Calculated properties

NiAs-type NbS, -2.25% axial strain along [11-20] at fixed cross-section by DFT-HSE06 → density of states within about 0.2 eV of the Fermi level 0.538 states/eV per atom, mean Fermi velocity 6.584 10⁵ m/s, energy relative to the unstrained cell 6.661 meV/atom, uniaxial stress, positive in tension -6.476 GPa
W5P4 (space group I4/m) by DFT-r2SCAN → density of states within about 0.2 eV of the Fermi level 0.309 states/eV per atom
V3Co2 (space group C2/c) by HSEsol → density of states within about 0.2 eV of the Fermi level 0.663 states/eV per atom
Ti4AlGeC2 (space group P-6m2) by DFT (LDA) → density of states within about 0.2 eV of the Fermi level 0.368 states/eV per atom